Simulation summary

SrLaInS4 (No. 26) by r²SCAN+rVV10 -> bulk modulus 64 GPa